Within mTASK, the (100) surface of Cd3STe2 (Imm2) (11.1 Å film) is found to have a valence band maximum below the vacuum level of 5.65 eV.
Within r²SCAN+rVV10, the point defect Cl_{F} in MnCaCs2F6 (Fm-3m) (1 in 18) is found to have a total magnetization of the cell of 15 μ_B and a largest atomic spin magnetic moment of 4.455 μ_B.
The point defect Cr_{V} in VBa2S4 (P21/m) (1 in 4) was studied in DFT-PBEsol, where its energy of substitution equals 0.86 eV.
FeCuBr2I2 (P1) was studied in DFT (r2SCAN), where its largest atomic spin magnetic moment equals 3.727 μ_B.
Within EAM (force field), FeCo2Pt5Ni2 (P2/m) is found to have a compression modulus of 221 GPa.
Within DFT (r2SCAN), the (11-20) face of GaCaLiF6 (P312) (7.6 Å film) is found to have a valence band maximum below the vacuum level of 8.80 eV.
The (11-20) face of ordered In0.5Ga0.5As (R-3m) (9.6 Å film) was studied in hybrid DFT (HSE06) (remark: doubtful: it includes the strain energy of another functional's geometry), where its surface energy σ equals 0.21 J m-2.
A neutral H interstitial in SrPtO3 (Cmcm) (30-atom cell) was studied in TM, where its total magnetization of the cell equals 0.998 μ_B and its largest atomic spin magnetic moment equals 0.286 μ_B.